## AuCuCd2Pb2 in F222, #22
DFT-PBE results
remark: doubtful
N(E) within ~0.2 eV of EF: 0.349 states/eV per atom

## theta-CuGa2, +1% uniaxial strain along [110]
DFT-PBE results
N(E) within ~0.2 eV of EF: 0.273 states/eV per atom
average band velocity magnitude at EF: 10.89 10⁵ m/s
strain-induced change in total energy: 0.572 meV/atom
uniaxial stress σ (positive in tension): 1.125 GPa

## Fe2PtNi in Pmm2, -0.5% biaxial strain in the (010) plane
DFT-PBEsol results
N(E) within ~0.2 eV of EF: 0.881 states/eV per atom
average band velocity magnitude at EF: 2.989 10⁵ m/s
DOS spin polarization near EF: -47.44 %
maximum local spin moment: 2.649 μ_B
strain-induced change in total energy: 0.947 meV/atom
avg. in-plane stress (+ = tension): -2.241 GPa

## AgIn2 in R-3m, #166
DFT-PBE results
N(E) within ~0.2 eV of EF: 0.399 states/eV per atom
average band velocity magnitude at EF: 10.84 10⁵ m/s
direction-averaged ωp: 8.869 eV
in-plane Drude plasma frequency: 9.031 eV
c-axis unscreened plasma energy: 8.536 eV
direction-averaged ρλ: 8.454 10⁻¹⁶ Ω m²

## TaWC2 in Pmm2, #25
DFT (r2SCAN) results
N(E) within ~0.2 eV of EF: 0.596 states/eV per atom
average band velocity magnitude at EF: 3.762 10⁵ m/s

## Pb5Sb in R32
DFT-PBE results
N(E) within ~0.2 eV of EF: 0.522 states/eV per atom

## PtNiSi2 in Pmn21, #31, +3% biaxial strain in the (010) plane
DFT (LDA) results
N(E) within ~0.2 eV of EF: 0.345 states/eV per atom

## PbHgSe2 in P-6m2, #187
r2SCAN+rVV10 results
N(E) within ~0.2 eV of EF: 0.136 states/eV per atom